1. GaVO4 (space group Cmcm), (110) surface, on: cation: r²SCAN+U (remark: with the H2O and NH3 split) E$_{ads}$(H$_{2}$O) − E$_{ads}$(NH$_{3}$) on a metal or metalloid ion -0.22 eV